First-principles data

formula & space group & case & theory & remark & result \\
\hline
monoclinic HfO2 & - & complex formed by a barium-on-hafnium substitution and a calcium-on-hafnium substitution (Ba_Hf–Ca_Hf) & PBE0 & the host may rearrange around Ba_Hf–Ca_Hf(0); the host may rearrange around Ba_Hf(0); the host may rearrange around Ca_Hf(0) & binding energy (positive if they attract) (Ba_Hf(0) + Ca_Hf(0) → Ba_Hf–Ca_Hf(0)) 1.71 eV \\
HfZrO4 & Pc & Al on Hf's site next to Ta on Hf's site, an ordered alloy & HSE06 & some electrons of Al_Hf–Ta_Hf(-4) may be the host's own; Al_Hf–Ta_Hf(-4) may not be converged; some electrons of Ta_Hf(-3) may be the host's own & binding energy (positive if they attract) (Al_Hf(-1) + Ta_Hf(-3) → Al_Hf–Ta_Hf(-4)) -0.22 eV \\
alpha-quartz SiO2 & P3221 & Ga on Si's site next to P on Si's site & HSE06 & - & binding energy (positive if they attract) (Ga_Si(0) + P_Si(+1) → Ga_Si–P_Si(+1)) 0.52 eV; binding energy (positive if they attract) (Ga_Si(-1) + P_Si(+1) → Ga_Si–P_Si(0)) 1.43 eV \\
m-ZrO2 & - & complex formed by a hafnium-on-zirconium substitution and a scandium-on-zirconium substitution (Hf_Zr–Sc_Zr) & PBE0 & - & binding energy (positive if they attract) (Hf_Zr(0) + Sc_Zr(0) → Hf_Zr–Sc_Zr(0)) 0.01 eV; binding energy (positive if they attract) (Hf_Zr(0) + Sc_Zr(-1) → Hf_Zr–Sc_Zr(-1)) 0.01 eV \\
wurtzite GaN & P63mc & Li on Ga's site next to interstitial F & HSE06 & Li_Ga–F_i(+1) can rearrange into a lower defect; Li_Ga–F_i can rearrange into a lower defect; F_i can rearrange into a lower defect & binding energy (positive if they attract) (Li_Ga(0) + F_i(+1) → Li_Ga–F_i(+1)) 2.17 eV \\
theta-Al2O3 & C2/m, monoclinic & complex formed by a magnesium-on-aluminum substitution and an aluminum vacancy (Mg_Al–V_Al) & HSE06 & Mg_Al–v_Al(+2) can rearrange into a lower defect; the host may rearrange around Mg_Al–v_Al(+2); Mg_Al–v_Al can rearrange into a lower defect; the host may rearrange around v_Al(+1) & binding energy (positive if they attract) (Mg_Al(+1) + v_Al(+1) → Mg_Al–v_Al(+2)) 0.68 eV \\